Calculated properties

| formula | space group | system | functional | result |
|---|---|---|---|---|
| ordered W$_{0.6}$Mo$_{0.4}$Si$_{2}$ | Fmmm | +2.4% shear strain between [100] and [001] | CHGNet 0.3.0 (machine-learned potential) | strain energy 0.230 meV atom⁻¹; shear stress component 0.249 GPa |
| Na4AgCl5 | Immm | -1% uniaxial strain along [010] | PBE | strain energy 0.407 meV atom⁻¹; uniaxial normal stress (compression negative) -0.444 GPa |